DFT results

Ag2BaGeSe4 in I222
functional: r²SCAN+rVV10
bulk modulus: 41 GPa

Ba2Ti3Mo2O9 in P4/mmm, spin-unpolarized
functional: PBE
bulk modulus: 180 GPa